Calculated properties

Crystal & Symmetry & Functional & Formation enthalpy [eV atom⁻¹] \\
\hline
NaLi6Pb8Cl24 & P-1 & HSEsol & -1.43 \\
YAgS4 & P4/nbm & rev-vdW-DF2 & -0.90 \\